First-principles data

K4H5PO16S3 in P1, No. 1 by DFT-r2SCAN -> C44 22.4 GPa, C55 11.9 GPa, C66 8.5 GPa, C14 2.6 GPa, C15 -3.3 GPa, C16 -0.3 GPa
LaRhGa in Pnma by DFT-r2SCAN -> C44 39.6 GPa, C55 25.3 GPa, C66 39.7 GPa